Calculated properties

NbSi6TaW (100) surface in Fmm2, 9.2 Å thick film / optB88-vdW / density of states within about 0.2 eV of the Fermi level: 0.394 states/eV per atom
AgNi2Sn4 in R-3m, Pt atom occupying a Ni lattice site, 1 in every 8 substituted / HSE06 / substitution energy: -0.85 eV
TiCrIrZn in F-43m, (110) surface, 4.3 Å film / PBEsol / net magnetic moment: 0.81 μB/atom
Li2S2SiTe2Zn in C2 / PET-MAD-S 1.6+D3(BJ) (machine-learned potential) / volume: 22.8 Å³/atom
Ir3La2Mn in R-3m, neutral Mn vacancy, 24 atoms per supercell / r2SCAN / density of states within about 0.4 eV of the Fermi level: 0.635 states/eV per atom / spin polarisation near the Fermi level: -2.05 % / net spin moment of the cell: 10.27 μB / largest spin moment on one atom: 3.644 μB
AgCs3K2Sb2 in C2/m / HSE06 / volume: 42.6 Å³/atom
SrAgZnSi2 in I-4m2, Li substituting for Zn, 1 in 5 / HSE06 (remark: doubtful: it includes the strain energy of another functional's geometry) / substitution energy: -0.19 eV
In2Mg5Sr in Immm, Sn atom occupying an In lattice site, 1 in every 6 substituted / PBEsol / substitution energy: -0.42 eV
Ba2Bi2SY2 (100) surface in I4/mmm, 7.7 Å thick film / PBEsol / density of states within about 0.2 eV of the Fermi level: 0.866 states/eV per atom
CoNiP4W2 in P-3m1, neutral Ni vacancy, 32-atom cell, μi = μi(pure element) / LDA (remark: doubtful: it includes the strain energy of another functional's geometry) / formation energy: 1.49 eV
CdPSb (100) surface in C2, 4.4 Å thick film / MS0 / computed smallest direct gap: 1.315 eV
NiV (110) surface in P4/mmm, 5.3 Å thick film / r2SCAN / surface energy: 2.84 J/m2
SnZr2 (100) surface in Pnma, 11.8 Å thick film / HSE06 / work function: 3.59 eV
NbCoGe in Pnma, (010) surface, 5.6 Å film / PBEsol / surface energy: 2.81 J/m2
Au8SnZn2 (100) surface in C2/m, 21.2 Å thick film / PBEsol / density of states within about 0.2 eV of the Fermi level: 0.282 states/eV per atom
Ba6IrO2 in C2/m, La atom occupying a Ba lattice site (next to 3 O), 1 in every 18 substituted / HSE06 / substitution energy: -0.77 eV
LaCo2Pt3 in Cmmm / PBEsol / bulk modulus: 172 GPa
GeN8Si2Sn3 in Cm / HSE06 / bulk modulus: 237 GPa
CaPd3Sb4Sr2 in P-4m2, neutral Pd antisite on the Sb site (site 2 of 3), 30-atom cell, μi = μi(pure element) / PET-OMat-S (machine-learned potential) / formation energy: 0.37 eV
Al2CoFe, film, in (110) orientation,, thickness ≈ 8 Å, Ir substituted for the outermost Co / r2SCAN / density of states within about 0.2 eV of the Fermi level: 0.660 states/eV per atom / spin polarisation near the Fermi level: -51.38 % / largest spin moment on one atom: 2.385 μB
Nb3Mo13 in Amm2, neutral Mo vacancy (site 5 of 7), 32-atom cell, Mo-rich / PET-OMat-S (machine-learned potential) / formation energy: 3.01 eV
hexagonal uranium disilicide (11-20) surface, 4.0 Å thick film / PBEsol+SOC (remark: doubtful: differences from other cells or methods may come from unequal k-meshes, smearings or other settings) / surface energy: 1.60 J/m2
AlB2Ir5Mg2 in P4/mbm / PBEsol / density of states within about 0.4 eV of the Fermi level: 0.308 states/eV per atom
CdCuGaS3 in Cm / r²SCAN+D4 / computed band gap: 0.72 eV